First-principles data

[PBEsol] Ca2Zn3InGa4 in P-4m2, neutral V_Ca, 30-atom supercell (remark: doubtful: it relaxed to a cell whose proportions differ from the given one's by over 8%): density of states within about 0.4 eV of the Fermi level = 0.337 states/eV per atom
[r2SCAN] ordered Cd0.75Zn0.25Se0.75Te0.25 in Pm, In_Zn, site fraction 1/4: theoretical widest gap near the Fermi level = 1.029 eV, theoretical gap between filled and empty levels = 0.000 eV
[HSE06] YZr3N4 in Cmmm, neutral V_N (next to 2 Y and 4 Zr), 32-atom supercell: density of states within about 0.4 eV of the Fermi level = 0.251 states/eV per atom
[LDA] ordered GaTe0.25Se0.75 in Pmn2_1, Br_Te, site fraction 1/4 (remark: doubtful: it includes the strain energy of another functional's geometry): substitution energy = -0.13 eV
[r2SCAN] ordered Ga2Si0.25Ge0.75O in C2: volume = 16.9 Å³/atom
[LDA] B2 cobalt monosilicide: density of states within about 0.4 eV of the Fermi level = 0.857 states/eV per atom, spin polarisation near the Fermi level = -6.98 %, largest spin moment on one atom = 0.155 μB
[PBEsol] Hf4ZnN2 in P2_1/m, neutral V_Zn, 28-atom supercell: density of states within about 0.4 eV of the Fermi level = 0.349 states/eV per atom
[HISS] Y2ScZn (110) in P4mm, thickness t = 9.7 Å: density of states within about 0.2 eV of the Fermi level = 0.877 states/eV per atom